Computed values

We ran HSEsol on the (001) surface of MnP-type NiSi [Pnma] (11.0 Å film) (remark: doubtful) and found that its work function is 4.54 eV. Measurements on NiSi (Pnma) find a work function of 4.84 eV.
When the neutral hafnium vacancy (next to 3 Ge and 10 Hf) in Ge1 Hf3 [P1, triclinic] (32-site supercell) is calculated with HSE03, the density of states within about 0.4 eV of the Fermi level is 0.713 states/eV per atom.
We ran DFT (r2SCAN) on Co8 Fe4 Ge3 Si1 [Pm3̄m, cubic] and found that its density of states within about 0.4 eV of the Fermi level is 0.334 states/eV per atom, its largest spin moment on one atom is 3.202 μB and its energy of mixing from Co2FeSi and Co2FeGe in the Pm-3m structure is 7.888 meV/atom.
When the neutral selenium vacancy in Pu4 S3 Se1 [Pm3̄m, cubic] (32-atom simulation cell, with respect to the elemental phases) is calculated with DFT-PBEsol, the defect formation energy is 4.36 eV.
We ran DFT-PBEsol on a neutral cadmium-on-zinc antisite (next to 4 S) in Cd2 S3 Se1 Zn2 [P3m1, trigonal] (32-atom simulation cell, with respect to the elemental phases) and found that its defect formation energy is 0.24 eV.
When a neutral O vacancy in Zr6NO [R-3] (32-atom cell, from the pure elements) is calculated with SevenNet-l3i5 (machine-learned potential), the defect formation energy is 5.34 eV.
When Al1 As2 Ba1 O8 [P3̄m1, trigonal] is calculated with hybrid DFT (HSE06), the theoretical band gap is 0.00 eV.
We ran PBEsol+DMFT on Li₆FeCl₈ Suzuki phase and found that its largest lasting moment of a d shell in the paramagnet is 3.867 μB and its largest instantaneous moment of a d shell is 3.884 μB.
When a (001) surface slab of Au1 Pt1 Ti1 (roughly 8 angstroms thick, using the ordered phase's crystallographic axes, outermost gold atoms replaced by silver) is calculated with DFT-PBEsol, the work function is 4.63 eV.
We ran DFT (r2SCAN) on Cr9 Mo2 W2 [R3m, rhombohedral] and found that its theoretical band gap is 0.00 eV.
We ran DFT-PBEsol on Mn substituting for Pd in MnP-type PdSi [Pnma] (1 in 16) and found that its density of states within about 0.4 eV of the Fermi level is 0.276 states/eV per atom.
We ran DFT (LDA) on the (112̄0) face of Au2 Bi1 Cu2 Sn3 [P3m1, trigonal] (8.6 Å slab) (remark: doubtful: it includes the strain energy of another functional's geometry) and found that its surface energy is 1.01 J/m².